According to RPBE//rev-vdW-DF2, C2H6* → 2 CH3* on Al-terminated Ni2Al3(10-11) has an activation barrier from the adsorbed reactant of 2.23 eV and an energy of the transition state relative to the gas-phase reactant of 2.32 eV.

At the RPBE//rev-vdW-DF2 level, the reaction Ru(C2H5)Cp(CO)2* → Ru(C2H5)(CO)2* + (Cp)* on Ru(10-15) precovered with 8.9 CO per nm² (lateral cell area: 1.69 nm²) (remark: the barrier may be far too high, as the path may not begin at the reactant's lowest pose; DFT didn't follow the whole path; the reactant is unbound in this method, so this means little) shows an activation barrier from the adsorbed reactant of 1.96 eV.

According to RPBE//rev-vdW-DF2, the reaction Al(dmap)Cl2* → AlCl2* + dmap* on Al/Cu-terminated θ-CuAl2(101) (dmap: 1-dimethylamino-2-propoxide) has an activation barrier from the adsorbed reactant of 1.31 eV and an energy of the transition state relative to the gas-phase reactant of 1.02 eV.

According to optB88-vdW//rev-vdW-DF2, the reaction CH3CH(CH3)OH* → CH3CH(CH2)OH* + H* on Rh(111) precovered with 2.5 Me-amd per nm² (1.57 nm² cell, Me-amd: N,N'-dimethylacetamidinate) (remark: the same calculation in rev-vdW-DF2 missed its lab check on clean surfaces' barriers) has an activation barrier from the adsorbed reactant of 0.91 eV.

At the r2SCAN+rVV10//rev-vdW-DF2 level, the elementary step Si2Cl6* → SiCl2SiCl3* + Cl* on the Si termination of Mo3Si(110) at 5.9 nm⁻² Br precoverage (lateral cell area: 1.35 nm²) (remark: the same calculation in rev-vdW-DF2 missed its lab check on clean surfaces' barriers; DFT didn't follow the whole path) shows an activation barrier from the adsorbed reactant of 1.36 eV and an energy of the transition state relative to the gas-phase reactant of 0.89 eV.

At the optB88-vdW//rev-vdW-DF2 level, the reaction CH2OH* → HCHO* + H* on Si-terminated ZrSi2(021) (axes c < a < b) (remark: the same calculation in rev-vdW-DF2 missed its lab check) shows an activation barrier from the adsorbed reactant of 0.75 eV.

At the optB88-vdW//rev-vdW-DF2 level, the reaction HCl* → Cl* + H* on Si-terminated PtSi(011) (axes b < a < c) precovered with 10.1 F per nm² (1.58 nm² cell) (remark: the same calculation in rev-vdW-DF2 missed its lab check on clean surfaces' barriers; the surface itself rearranges; the layer rearranges into a lower form than its reference; an adsorbed state may be short-lived; the layer has a lower arrangement that the search missed; the barrier may be far too high, as the path may not begin at the reactant's lowest pose; counts from the reactant's rearranged layer; the top may be too high, as its layer is in a higher form than the reactant's; may include a further rebuilding of the surface; the saddle is mainly another motion than the bond's breaking) shows an activation barrier from the adsorbed reactant of 0.54 eV.

According to r2SCAN+rVV10//rev-vdW-DF2, Cl atom transfer from adsorbed AlClI3 to the Al-terminated NiAl(100) surface, leaving AlI3* (remark: the same calculation in rev-vdW-DF2 missed its lab check; an adsorbate has partly split) has an activation barrier from the adsorbed reactant of 0.23 eV.

According to RPBE//rev-vdW-DF2, Cl transfer from adsorbed SiCl3I to the Si/Ti-terminated C54-TiSi2(131) surface (unit cell with a < b < c) to give SiCl2I* and Cl* (remark: an adsorbate has partly split; it probably has a faster way to split; further bonds break past the saddle) has an activation barrier from the adsorbed reactant of 0.14 eV.

According to RPBE//rev-vdW-DF2, the surface reaction Ir(acac)3(ads) → Ir(acac)2(ads) + acac(ads) on Ir(211) at an initial Al coverage of 4.4 nm⁻² (1.82 nm² cell, acac: acetylacetonate) (remark: DFT didn't follow the whole path; the reactant is unbound in this method, so this means little) has an activation barrier from the adsorbed reactant of 0.19 eV.

At the RPBE//rev-vdW-DF2 level, the splitting of Ni(CO)2* into Ni(CO)* and CO* on the silicon-terminated (111) face of NiSi2 already carrying 15.6 adsorbed nickel atoms per square nanometer (lateral cell area: 1.15 nm²) shows an activation barrier from the adsorbed reactant of 0.65 eV, a reverse activation barrier from the separately adsorbed products of 0.62 eV and an energy of the transition state less that on the clean surface, both relative to the gas of -0.49 eV.

According to RPBE//rev-vdW-DF2, SiH2I* dissociation to SiH2* + I* on the CoSi2(110) surface exposing both Co and Si has an activation barrier from the adsorbed reactant of 0.13 eV.

According to rev-vdW-DF2, H atom transfer from adsorbed Ti(CH3)Cl3 to the Al-terminated Al3Ti(110) surface, leaving Ti(CH2)Cl3* (remark: this method missed its lab check) has an activation barrier from the adsorbed reactant of 1.31 eV and an energy of the transition state relative to the gas-phase reactant of -0.94 eV.

According to optB88-vdW//rev-vdW-DF2, the dissociation of adsorbed ScI3 into adsorbed ScI2 and I on CH3CH(CH2)CH3-precovered Al/Sc-terminated Al3Sc(111) (3.4 CH3CH(CH2)CH3/nm²) (lateral cell area: 1.16 nm²) (remark: the same calculation in rev-vdW-DF2 missed its lab check on clean surfaces' barriers; the layer rearranges into a higher form than its reference, and a lower one may exist; the barrier may be too high, as the path starts above the reactants' lowest state; the saddle has no imaginary mode on a rigid slab) has an activation barrier from the adsorbed reactant of 0.43 eV.

According to r2SCAN+rVV10//rev-vdW-DF2, the reaction Ta(cyclo[CCHCHCHCH])(CO)4* → Ta(CO)4* + cyclo[CCHCHCHCH]* on N-terminated ε-TaN(10-11) (remark: the same calculation in rev-vdW-DF2 missed its lab check; an adsorbate's ring lies on the surface, and has nearly left its metal) has an activation barrier from the adsorbed reactant of 0.50 eV.

At the optB88-vdW//rev-vdW-DF2 level, the Al(C2H5)I* → Al(C2H5)* + I* step on the (001) face of Al/Cu-terminated η2-CuAl, indexed with b < c < a (remark: the same calculation in rev-vdW-DF2 missed its lab check; the saddle has no imaginary mode on a rigid slab) shows an activation barrier from the adsorbed reactant of 0.24 eV.